Calculations on Zn$_{4}$AlGa$_{3}$O$_{10}$ (Fmm2, orthorhombic) with PBEsol (remark: doubtful) yield a mean electronic relative permittivity of 4.730 and a long-wavelength refractive index (mean over directions) of 2.175.
With r2SCAN, we obtain for Cs$_{5}$HBr$_{2}$F$_{2}$ (C2/m, monoclinic) a mean electronic relative permittivity of 2.524 and a long-wavelength refractive index (mean over directions) of 1.589.